Simulation summary

* uncovered (111) face of copper, surface Cu atom (bonded to 9 Cu, and to Cl of the adsorbate; level with the adsorbate-free surface's top heavy atom; one of 3 alike) beside adsorbed atomic Cl, coverage 1.14 per nm²: PBEsol ΔSCF on r2SCAN+rVV10 geometries Fermi-referenced Cu 2p3/2 XPS binding energy calibrated to a single measured peak 932.58 eV, XPS chemical shift of Cu 2p3/2 from the substrate component -0.23 eV